{"compound": "dicalcium ruthenate", "space_group": "Pbam", "method": "DFT (r2SCAN)", "formation enthalpy [eV/atom]": -2.4}
{"compound": "NbWO₄", "space_group": "Pbcn", "system": "(111) surface plane", "method": "DFT (r2SCAN)", "γ_surf [J/m2]": 1.2}